compound	space group	system	functional	result
LaAgZnAl2	Imm2, No. 44	-	BEEF-vdW	density of states within about 0.2 eV of the Fermi level 0.490 states/eV per atom
NbMoN	P4/nmm, No. 129	-1% biaxial strain in the (001) plane	LDA	density of states within about 0.2 eV of the Fermi level 0.290 states/eV per atom; energy relative to the unstrained cell 5.622 meV/atom; mean in-plane stress, positive in tension -7.457 GPa
HfTiMnAu	P4mm, No. 99	-	HSE03	density of states within about 0.2 eV of the Fermi level 0.632 states/eV per atom; mean Fermi velocity 3.615 10⁵ m/s
MgHfCu4Zn2	P4/mmm	-	PBEsol	density of states within about 0.2 eV of the Fermi level 0.360 states/eV per atom
B19 MoRh	-	-	LDA	density of states within about 0.2 eV of the Fermi level 0.741 states/eV per atom; mean Fermi velocity 5.239 10⁵ m/s
VMn3	Pm-3m, No. 221	-	HSEsol	density of states within about 0.2 eV of the Fermi level 0.677 states/eV per atom; mean Fermi velocity 5.175 10⁵ m/s
VPd	P4/nmm	on the lattice of TaPd	MS-PBEl	density of states within about 0.2 eV of the Fermi level 1.048 states/eV per atom
cubic Mn2RuSn	F-43m, No. 216	-1.5% biaxial strain in the (111) plane, other dimensions held	HISS	density of states within about 0.2 eV of the Fermi level 0.281 states/eV per atom; spin polarisation near the Fermi level 43.63 %; largest spin moment on one atom 4.269 μB
TiO	P-62m	-	rSCAN	density of states within about 0.2 eV of the Fermi level 0.115 states/eV per atom
ZrNb3C4	I4/mmm, No. 139	-	GAM	density of states within about 0.2 eV of the Fermi level 0.341 states/eV per atom
Pd3In	Pm-3m, No. 221	-	HSE06	density of states within about 0.2 eV of the Fermi level 0.449 states/eV per atom; mean Fermi velocity 5.229 10⁵ m/s
Y3Co2Ga	P4/mmm	-	HSE06	density of states within about 0.2 eV of the Fermi level 0.418 states/eV per atom; shear modulus (Hill average) 52.36 GPa; Young's modulus (Hill average) 125.0 GPa; elastic constant C11 134.5 GPa; elastic constant C12 29.12 GPa; elastic constant C13 38.11 GPa